First-principles data

According to r²SCAN+rVV10, the etch step *GaF + HF(g) → *GaF-F + H (on 1 Sb), where F is shared with Ga (HF splitting its H-F bond; once the site has reacted with 1 HF) on unpassivated GaSb(110) surface (in-plane cell area of 1.58 nm²) (remark: charges from the smooth valence density) has a Bader charge of the reacting Ga atom at the transition state of 1.14 e, a Bader charge of the reacting Sb atom at the transition state of -0.25 e, a Bader charge of the reacting F atom at the transition state of -0.74 e and a Bader charge of the reacting H atom at the transition state of 0.18 e.